DFT results

Calculations on an O atom (bonded to 2 In and 1 Ga; 2.84 Å from the defect) at interstitial H (charge -1; as H on metal; nearest metals In at 1.9 Å, In at 2.0 Å, In at 3.6 Å, In at 3.7 Å and In at 3.7 Å) in amorphous InGaZnO4 of low density (5.53 g/cm³) with HSE06 on r2SCAN geometries (remark: such values missed their lab check; a learned potential made the glass; usually not the lowest form at this charge) yield a quadrupole coupling C_Q of ¹⁷O of 5.17 MHz.